Simulation summary

Crystal; Symmetry; Case; Method; Result
WC-type niobium(III) nitride; No. 187; +1.5% biaxial strain in the (11-20) plane; DFT-PBE; (11-20) out-of-plane strain -0.801 %
tantalum monophosphide; No. 109; +1.12% shear strain between [100] and [001]; PET-OMAD-S (machine-learned potential); lowest optical phonon frequency at Γ (imaginary shown as negative) 134.2 cm⁻¹
SbVAs2Cl2; No. 187; on the lattice of SbVAs2Br2; PBE+D3(BJ); theoretical VBM–CBM gap 0.00 eV
cobalt monotelluride; No. 63; -; WC; density of states within about 0.4 eV of the Fermi energy 0.840 states/eV per atom